Computed values

optB88-vdW predicts that ScIn₂Al₃N₆ (space group P31m) has an enthalpy of mixing ΔH_mix from the P3m1 end members InAlN₂ and ScAlN₂ of -2.388 meV/atom.
r²SCAN+rVV10 predicts that Ba₂TiRuO₆ (space group P4/mmm) (remark: doubtful) has a ΔEf of -2.8 eV per atom.
GGA-PBEsol gives TiNbCN(112̄0) surface (space group R3m) (9.2 Å slab) a surface energy σ of 3.1 J/m2.
r²SCAN predicts that a (100) film of Ga₂Al₃As₅ (approximately 8 Å thick, {110} in cubic notation) has an electron affinity of 4.0 eV.